Simulation summary

Calculations on a lithium-for-zinc substitution in Rh3Zn (I4/mmm) (1 out of 8) with HSE06 yield a density of states within about 0.4 eV of the Fermi level of 0.575 states/eV per atom.

Calculations on a (11-20)-oriented surface of CdInAsS (R3m) (8.5 Å slab) with r2SCAN+SOC (remark: doubtful: it includes the strain energy of another functional's geometry) yield a surface energy of 0.48 J/m².

With HSE06, we obtain for an oxygen-for-nitrogen substitution (next to 5 Hf and 1 Ti) in Hf2TiN2 (C2/m) (1 out of 12) a density of states within about 0.4 eV of the Fermi level of 0.297 states/eV per atom.

Calculations on Y3Au2Ga (P4/mmm) with HSE12+SOC yield a density of states within about 0.4 eV of the Fermi level of 0.393 states/eV per atom.

With PBEsol, we obtain for a (001)-oriented surface of KNaZnSe2 (C2/c) (8.1 Å slab) a surface energy of 0.29 J/m².

With PBEsol, we obtain for a neutral manganese-on-titanium antisite in Ti2NbMn3 (P4/mmm) (vs. pure elements, 24 atoms/cell) (remark: doubtful) a defect formation energy of 0.63 eV.

Calculations on a cobalt-for-indium substitution in TlSe-type InGaTe2 (1 out of 8) with PBEsol (remark: doubtful: the cell's symmetry or starting geometry may have kept it from a lower structure) yield a substitution energy of 3.23 eV.

Calculations on a 2D sheet of TlHCl2 (P21/m) (2 monolayers) with LDA yield an electron affinity of 3.50 eV.